Computed values

RPBE//rev-vdW-DF2 run on step in which adsorbed CH3CH2OH and adsorbed Cl react to give adsorbed CH3CH2O and adsorbed HCl on Mo(110) (remark: not checked against measurements) finished: reaction energy relative to isolated adsorbed species, without coadsorbate interactions = 0.86 eV
rev-vdW-DF2//r²SCAN+rVV10 run on Ru(0001) with a terrace F coverage of 4.0 nm⁻², etch step *RuO3 + *F → RuO3F(g) (the Ru is an adatom, and takes F from the terrace), cell area 1.01 nm² (remark: not checked against measurements; its electronic state is in doubt; other bonds change too; the path was followed in a higher electronic state) finished: surface reaction energy before product desorption = 0.25 eV